Computed values

In experiments on unstrained ZrS2 (P-3m1), the density is 3.82 g/cm³ (pycnometry). We ran r2SCAN+D3(BJ) on ZrS2 (zirconium disulfide) (R-3m) (-1.5% biaxial strain in the (0001) plane) and found that its length of lattice vector a is 3.619 angstrom, its c-axis lattice parameter is 18.04 angstrom, its density is 3.783 g/cm3, its ⟨dNN⟩ is 2.551 angstrom, its minimum first-shell coordination distance d_min of S is 2.551 angstrom and its distance from sulfur to the furthest atom in its first coordination sphere is 2.551 angstrom.

We ran r²SCAN on CrV3Zr4Ge4 (C2/m) (at 10 GPa) and found that its length of lattice vector a is 5.171 angstrom, its unit cell dimension b is 14.16 angstrom, its c-axis lattice parameter is 5.171 angstrom, its density is 7.548 g/cm3, its ⟨dNN⟩ is 2.593 angstrom and its minimum first-shell coordination distance d_min of Ge is 2.548 angstrom.

When TiNbAu (P4/nmm) (at 16 GPa) is calculated with r²SCAN, the length of lattice vector a is 3.235 angstrom, the c-axis lattice parameter is 9.081 angstrom, the density is 11.80 g/cm3, the ⟨dNN⟩ is 2.695 angstrom, the minimum first-shell coordination distance d_min of Nb is 2.732 angstrom and the distance from niobium to the furthest atom in its first coordination sphere is 3.235 angstrom.

When Sr5N2S2 (C2/m) is calculated with r²SCAN, the length of lattice vector a is 13.97 angstrom, the unit cell dimension b is 4.914 angstrom, the c-axis lattice parameter is 8.068 angstrom, the density is 3.884 g/cm3, the ⟨dNN⟩ is 2.651 angstrom and the β angle of the conventional unit cell is 125.1 °.

Experiment gives Ti (P63/mmc) a = 2.95, c = 4.68 Å (hcp (α), 293 K, X-ray diffraction) and a density of 4.5 g/cm³ (298 K). When α-Ti (P63/mmc) is calculated with PBEsol, the length of lattice vector a is 2.902 angstrom, the c-axis lattice parameter is 4.586 angstrom, the density is 4.752 g/cm3 and the ⟨dNN⟩ is 2.840 angstrom.

When Al3GaN4 (P-43m) is calculated with r²SCAN, the length of lattice vector a is 4.401 angstrom, the density is 4.027 g/cm3, the ⟨dNN⟩ is 1.899 angstrom, the minimum first-shell coordination distance d_min of Al is 1.891 angstrom and the distance from aluminum to the furthest atom in its first coordination sphere is 1.891 angstrom.

In experiments on unstrained BaNb2O6 (orthorhombic), the density is 5.44 g/cm³ (298 K). When BaNb2O6 (barium metaniobate) (C2/m) (-1.6% uniaxial strain along [001]) is calculated with HSE06, the length of lattice vector a is 9.969 angstrom, the unit cell dimension b is 3.908 angstrom, the c-axis lattice parameter is 7.720 angstrom, the density is 4.997 g/cm3, the ⟨dNN⟩ is 1.944 angstrom and the minimum first-shell coordination distance d_min of O is 1.793 angstrom.

We ran r²SCAN on InGa2P2As (I-4m2) (at 3 GPa) and found that its length of lattice vector a is 3.955 angstrom, its c-axis lattice parameter is 16.89 angstrom, its density is 4.919 g/cm3, its ⟨dNN⟩ is 2.394 angstrom, its minimum first-shell coordination distance d_min of In is 2.504 angstrom and its distance from indium to the furthest atom in its first coordination sphere is 2.504 angstrom.